Simulation summary

- ordered Sn0.5Ge0.5(10-10) surface (P6_3/mmc), 10.7 Å film: r2SCAN electron work function 4.5 eV